rutile TiO2 (space group P42/mnm), Os on Ti's site, net spin 1 μB at charge +3 and 2 μB at charge +2 | HISS (remark: depends on the cell's size; from an extrapolated curve; such barriers missed their lab check, and real ones can be far lower) | ΔE_b for electron capture, q = +3 (classical, from potential energy curves along the configuration coordinate): 1.55 eV
ZnTe (space group F-43m), vacancy of Te, net spin 1 μB at charge +1 and 0 μB at charge 0 | DD-r²SCAN (remark: one charge is never the lowest (negative U); one vibration describes it poorly; from an extrapolated curve; such barriers missed their lab check, and real ones can be far lower) | classical hole capture barrier at charge 0 from the configuration coordinate diagram: 0.01 eV | Marcus-theory energy barrier to hole capture, initial charge 0: 0.03 eV